First-principles data

| Formula | System | Method | Remark | N-H bond length in the transition state (breaking bond) [Å] | ν‡ (magnitude of the imaginary frequency, fixed slab) [cm-1] | Total net Bader charge of the adsorbed species in the TS geometry [e] | E_ZPE(TS) − E_ZPE(IS) [eV] |
|---|---|---|---|---|---|---|---|
| formation of NH* and H* from NH2* on the Mo/N-terminated β-Mo2N(001) slab | - | rev-vdW-DF2 | - | 1.34 | 1089 | -0.77 | -0.17 |
| the reaction Ta(NH3)Br5* → Ta(NH2)Br5* + H* on N-terminated ε-TaN(10-11) | - | rev-vdW-DF2 | - | 1.34 | 1092 | -0.41 | -0.18 |
| NH3* → NH2* + H* on acac-precovered Ru(0001) (1.9 acac/nm²) | 1.59 nm² cell, acac: acetylacetonate | rev-vdW-DF2 | the barrier may be too high, as the path starts above the reactants' lowest state | 1.58 | 1105 | -0.24 | -0.30 |
| dissociation of adsorbed NH3 into adsorbed NH2 and H on C-precovered Mo(321) (9.0 C atoms per nm²) | 1.11 nm² cell | rev-vdW-DF2 | the surface itself rearranges; the search may have missed a lower arrangement of the layer; may include a further rebuilding of the surface | 1.34 | 1253 | -0.29 | -0.18 |